Simulation summary

According to r2SCAN on r2SCAN+rVV10 geometries, a C atom (bonded to H and 2 O, and to Ni of the surface) of intact adsorbed HCOOH on bare NiAl(110) (coverage 1.08 per nm²) has an initial-state Bader charge of C (no core hole) of 0.75 e, a QTAIM charge of C in the presence of the core hole, including the hole's charge of -0.09 e and a number of electrons gained by the adsorbate on core-hole formation from Bader analysis, which overestimates the charge transfer of 0.72. At the r2SCAN level, the (501)[010] symmetric tilt grain boundary in θ-CuAl2 (remark: may include another fault beside the boundary) shows a shortest Al–Al interatomic distance of 2.58 Å, a min. Al-Cu interatomic distance, d_min of 2.40 Å and a shortest Cu–Cu interatomic distance of 2.38 Å. According to harmonic transition-state theory on rev-vdW-DF2, the reaction MoBr2* → MoBr* + Br* on Si-terminated Mo3Si(110) (remark: this method missed its lab check on barriers) has a lg(k_fwd/s⁻¹) at 200 °C of 8.6, a lg(k_fwd/s⁻¹) at 300 °C of 9.3, a lg(k_fwd/s⁻¹) at 400 °C of 9.9 and a lg(k_rev/s⁻¹) at 300 °C, site-normalised, unit coverages of 11.5. At the HSE06 level, the Rh interstitial (Rh_i) in α-Al2O3 (space group R-3c) (total magnetization (μB): 1 for q = 0, 0 for q = -1) shows a (0/−1) defect level above the top of the valence band of 5.85 eV and a (0/−1) defect level below the bottom of the conduction band of 2.26 eV. According to harmonic transition-state theory on optB88-vdW//rev-vdW-DF2, the N2H4 + F → NH2NH + HF reaction with all species adsorbed on Mo(110) (remark: the same calculation in rev-vdW-DF2 missed its lab check on barriers; a lower minimum lies just before the saddle) has a common logarithm of the rate constant of the forward reaction in s⁻¹ per site, at 200 °C and unit coverages of 4.8, a common logarithm of the rate constant of the forward reaction in s⁻¹ per site, at 300 °C and unit coverages of 6.1 and a common logarithm of the rate constant of the forward reaction in s⁻¹ per site, at 400 °C and unit coverages of 7.0. According to HSE06 ΔSCF on r2SCAN+rVV10 geometries, a surface Si atom (bonded to 4 N; 3.6 Å below the adsorbate-free surface's top heavy atom) beside intact adsorbed Sn(NMe2)4 on amorphous Si3N4 with NH2 and NH surface densities of 4.3 and 4.3 nm⁻², respectively (surface concentration Γ = 0.86 nm⁻²) (remark: its lab check passed, but had no case like this; one small patch, and a learned potential made the glass; the surface is metastable, as it has a lower form; partly dissociated, with a bond stretched by over 18%; a bond of the surface opens) has an EB(Si 2p3/2) (adsorbate-free surface E_vac = 0, calibrated to one experimental line) of 105.31 eV and a Si 2p3/2 chemical shift referenced to the substrate's own Si 2p3/2 line of 0.05 eV. At the r2SCAN+rVV10 level, the band of the antisymmetric Si-C stretch of CH3 bonded to Si (mixed with the rock of CH3 bonded to Si; one mode per cell) at the reacting site after the step O-H* + SiMe3(NMe2) → O-SiMe3* + HNMe2 on hydroxylated MgO(111), with 13.1 bridging OH per nm² (0.9 nm² surface cell) (remark: such values missed their lab check in r2SCAN+rVV10; the product may have lower forms) shows a harmonic frequency of 649 1/cm and a harmonic freq. (deuterated, H → D) of 541 1/cm. According to r2SCAN, Sn segregated at the Σ7 (321)[-111] symmetric tilt grain boundary in fcc Au (substitutional at an Au site 2.6 Å from the GB plane, one solute per 0.95 nm²) (remark: this method missed its lab check) has an energy change on moving the solute from a substitutional site in bulk Au to the segregation site of -0.23 eV.